Computed values

ωB97M-V without VV10//ωB97X-D3(BJ) predicts that gaseous BMe2Br (name: bromodimethylborane) has a μ$_{tot}$ of 1.76 D.
r2SCAN+rVV10 predicts that a wurtzite AlN(0001) thin-film capacitor with its top and bottom Mo(110) electrodes shorted together (8 cation planes thick, bcc Mo strained to fit the film, abrupt single-domain model, planes counted from the interface that the polarization points away from) (remark: not checked against measurements) has a layer-resolved out-of-plane cation–anion polar shift (cation layer 1) of 0.60 angstrom, a layer-resolved out-of-plane cation–anion polar shift (cation layer 2) of 0.59 angstrom, a layer-resolved out-of-plane cation–anion polar shift (cation layer 3) of 0.60 angstrom, a layer-resolved out-of-plane cation–anion polar shift (cation layer 4) of 0.60 angstrom, a layer-resolved out-of-plane cation–anion polar shift (cation layer 5) of 0.60 angstrom and a layer-resolved out-of-plane cation–anion polar shift (cation layer 6) of 0.60 angstrom.
r2SCAN+rVV10 gives a vacuum-separated Hf$_{0.5}$Zr$_{0.5}$O$_{2}$ (112) slab containing 8 cation planes and constructed from the tetragonal structure (space group P42/nmc) (indexed on a 3.6 × 3.6 × 5.2 Å cell, Hf and Zr in alternate planes, with 4 H2O taken up on each face per 37 Å² cell) (remark: not checked against measurements; it may have no barrier to the lower form; only metastable) a surface stress f along the 5.06 Å cell axis (f > 0 for tension) of 1.38 N/m, a transverse surface stress (90° to the 5.06 Å cell axis, tensile > 0) of 0.97 N/m and a magnitude of the surface shear stress along the 5.06 Å cell edge of 0.00 N/m.
r2SCAN-D4//ωB97X-D3(BJ) predicts that the gas-phase dissociative ionization e⁻ + ZnMe(OPh) → ZnMe + OPh⁺ + 2 e⁻ (remark: not checked against measurements) has a thermochemical reaction threshold ΔE(0 K) of 11.80 eV.
DFT (r2SCAN) gives a Ga atom (bonded to 4 O; 3.35 Å from the defect) at an O vacancy (charge +2; the missing O was bonded to 2 In and 1 Ga; nearest metals In at 2.0 Å, In at 2.4 Å, Ga at 2.6 Å, Ga at 3.0 Å and Ga at 3.4 Å) in amorphous oxide with a metal composition of In:Ga:Zn = 3:2:1 (remark: not checked against measurements; a learned potential made the glass; without the cell's charged background, about 0.2 eV higher per unit of positive charge; with the core hole its sign may differ) an initial-state Ga 1s binding energy relative to the average for gallium in the defect-free film of 0.49 eV and a Ga 1s binding energy shift in the initial-state approximation, relative to the same atom without the defect of 0.21 eV.
DD-PBE0 on HSE06 geometries predicts that a substitutional Al impurity paired with a lattice vacancy (Al$_{Si}$–V$_{Si}$) in Si (charge -1, spin 1, about D3d symmetry, nucleus: Si with 4 Si at 2.36 to 2.39 Å, 4.0 Å from the atom with the most spin, mean of 6 alike) (remark: the ground state is unsure) has a net spin within the atom's Voronoi cell of 0.012 electrons.
r2SCAN+rVV10 predicts that EtOH adsorbed on α-quartz SiO2(0001) with 9.7 geminal silanols per nm² (coverage 0.70 per nm², intact) has an O-H(surf)···O hydrogen bond length (shortest, H···O) of 1.55 angstrom, a largest Δr(O–H) upon adsorption of 0.017 angstrom and a largest Δr(C–O) upon adsorption of 0.012 angstrom.
RPBE//rev-vdW-DF2 predicts that Cl(ads) on Rh(111) predosed with O to 9.9 atoms per nm² (1.01 nm² cell) (remark: the same calculation in rev-vdW-DF2 missed its lab check on clean surfaces; the layer rearranges into a higher form than its reference, and a lower one may exist; the search may have missed a lower arrangement of the layer) has an E$_{ads}$ (negative if bound) of -1.63 eV and an adsorption energy relative to that on the clean surface (positive = destabilized) of 1.32 eV.
PBEsol + Landauer transport predicts that the fcc Cu(111) / Si-terminated fluorite CoSi2(111) junction (listed from the bottom up, matched at 9:4 surface cells, strained by up to 0.5%, close-packed rows parallel) (remark: the same calculation in r2SCAN missed its lab check on sharp joins of pure metals; an idealized interface) has a resistance–area product (RA) of 1.65 fΩ m², a mean electron reflectivity seen from the lower Cu of 66.8 %, an average reflection probability of electrons arriving from the overlying CoSi$_{2}$ of 55.2 % and a G/A (Landauer) of 0.3691 ×10¹⁵ S/m².
HSE06 on r2SCAN geometries gives P on S's site at the I2 stacking fault on (0001) in CdS (space group P63mc) (charge -1) (remark: not checked against measurements) a dopant segregation energy at the site closest to the fault plane, taken from the side of the polar fault with the lower dopant energy, negative values meaning segregation is favored of 0.025 eV and a dopant segregation energy at the most favorable site near the fault, taken from the side of the polar fault with the lower dopant energy, negative values meaning segregation is favored of -0.004 eV.
r2SCAN+rVV10 predicts that hexafluoroacetylacetone (enol) adsorbed on hydroxylated bixbyite Y2O3(111), with 3.1 bridging OH per nm² (coverage 0.52 per nm², intact) (remark: at best metastable, as a reacted form is lower in r2SCAN+rVV10) has a q$_{ads}$ (Bader, net) of -0.42 e and an adsorbate-induced shift of the vacuum level of 0.60 eV.
HSE06 (relaxed in HSE06) predicts that V_O in a-InGaZnO$_{4}$ (168-atom sample no. 8) (remark: a learned potential made the glass; not checked against measurements; the RPA puts such levels lower in energy; corrected for the glass's own relaxation) has an E$_{c}$ − E(+2/0), lowest-energy site for each charge state of -0.07 eV.